First-principles data

Formula	System	Functional	Remark	Result
first transition state in the aqueous cleavage of the Si-O bond of Si(OH)3-OH by H2F3⁻	3 further explicit waters, etchant at 1 mol/L, associative path; at this point: Si-F forms and H transfer	ωB97M-V/SMD//B3LYP-D4	-	Si-O WBO (bond to leaving group) 0.60; IAO partial charge of the central Si 1.91 e; net atomic charge of the leaving O from IAO population analysis -0.85 e; Wiberg bond order of the Si–F bond being formed 0.22
second transition state in the aqueous cleavage of the Si-O bond of Si(CH3)(OH)2-OSi(OH)3 (a cluster model of a low-k organosilicate) by acid hydrolysis with H3O⁺	3 further explicit waters, etchant at 1 mol/L, associative path; at this point: Si-O breaks and H transfer	ωB97M-V/SMD//B3LYP-D4	-	Si-O WBO (bond to leaving group) 0.24; IAO partial charge of the central Si 1.80 e; net atomic charge of the leaving O from IAO population analysis -0.86 e
third transition state in the aqueous cleavage of the Si-O bond of Si(OH)2F-OSiH3 (a cluster model of SiO2) by water (helped by F⁻)	3 further explicit waters, etchant at 1 mol/L, associative path; at this point: Si-O breaks and H transfer	ωB97M-V/SMD//B3LYP-D4	-	Si-O WBO (bond to leaving group) 0.39; IAO partial charge of the central Si 1.91 e; net atomic charge of the leaving O from IAO population analysis -0.92 e
third transition state in the aqueous cleavage of the Si-O bond of Si(OSi(OH)3)(OH)2-OSi(OH)3 (a cluster model of SiO2) by water	3 further explicit waters, in pure water, associative path; at this point: Si-O breaks	ωB97M-V/SMD//B3LYP-D4	a structure keeps a stray imaginary mode	Si-O WBO (bond to leaving group) 0.23; IAO partial charge of the central Si 1.90 e; net atomic charge of the leaving O from IAO population analysis -0.86 e